AgAl5 in P-3m1 | PET-OMAD-S (machine-learned potential) | shear modulus (Hill average): 36.51 GPa | Young's modulus (Hill average): 96.04 GPa | elastic constant C11: 132.7 GPa | elastic constant C12: 60.33 GPa | elastic constant C13: 63.77 GPa | elastic constant C33: 138.8 GPa
NbSn$_{2}$S$_{6}$ in R$\bar{3}$, #148, neutral Li in an interstitial position ($\mathrm{Li_{i}}$), 36 atoms per supercell | HSE06+D3(BJ) | density of states within about 0.4 eV of the Fermi level: 0.203 states/eV per atom
Ta2VO6 in P42/mnm, Ge substituting for O (site 1 of 2), 1 in 24 | DFT-HSE06 (remark: not the ground state; doubtful: it includes the strain energy of another functional's geometry) | substitution energy: 9.46 eV
(10$\bar{1}$0)-oriented PdSn surface in P6$_{3}$/mmc, #194, thickness t = 10.6 Å | N12 | density of states within about 0.2 eV of the Fermi level: 0.529 states/eV per atom
Tl$_{2}$InTiCl$_{6}$ in R$\bar{3}$, #148, S on the Cl site ($\mathrm{S_{Cl}}$), on 1 of 18 sublattice sites | DFT-r2SCAN | lattice constant a: 7.838 Å | lattice constant c: 16.42 Å | mean distance from the doped site to its nearest neighbour: 2.180 Å | change in volume per atom: -0.310 %
Si2CGe in Cm, (010) surface, 8.3 Å film | DFT-PBEsol | computed band gap: 0.29 eV
Sr$_{2}$ScSbO$_{6}$, slab model of the (010) surface, ~11 Å thick | DFT-PBEsol | computed smallest direct gap: 2.287 eV
AlB2-type TiB$_{2}$ in P6/mmm, #191 | DFT-r2SCAN | density of states within about 0.4 eV of the Fermi level: 0.136 states/eV per atom
(1 1 0)-oriented Ag$_{3}$Cu$_{2}$ surface in P4mm, #99, thickness t = 8.1 Å | DFT (LDA) | work function: 4.84 eV
CsCaSbBr6 in P312, (11-20) surface, 7.3 Å film | DFT-r2SCAN | surface energy: 0.15 J/m2
Co$_{2}$Zr$_{3}$Si$_{4}$ in C2/m, #12, Mo on the Zr site ($\mathrm{Mo_{Zr}}$) (13-fold site), on 1 of 9 sublattice sites | DFT-r2SCAN | lattice constant a: 9.949 Å | lattice constant b: 3.833 Å | lattice constant c: 7.463 Å | mean distance from the doped site to its 13 nearest neighbours: 2.828 Å | change in volume per atom: -1.865 %
PtSe$_{2}$Br$_{2}$, neutral Se-on-Br antisite ($\mathrm{Se_{Br}}$) in a sheet, 20 atoms per supercell | DFT-HSE06 (remark: doubtful) | electron affinity: 5.48 eV